Computed values

MnAu [Pm-3m], on the lattice of MnHg; PBE; net spin moment 0.00 Bohr magnetons per atom
RbYAg8 [C2/m]; PBEsol; calculated band gap E_g 0.00 eV
zinc-blende ZnS [F-43m], +4.5% shear strain between [110] and [001]; WC; calculated band gap E_g 2.11 eV; vs experiment: unstrained ZnS (sphalerite, F-43m): band gap 3.6 eV (at Γ)
Pt4GeSi3 [Pmc2_1]; PBEsol; calculated band gap E_g 0.00 eV